Q: What does r2SCAN meta-GGA give for In2TiO5 (Cmcm)?
A: The strongest IR peak position is 389 cm^-1, the IR intensity of the most intense mode is 1455 km/mol, the total intensity of the IR-active modes is 8743 km/mol and the highest polar longitudinal optical phonon frequency is 822 cm^-1.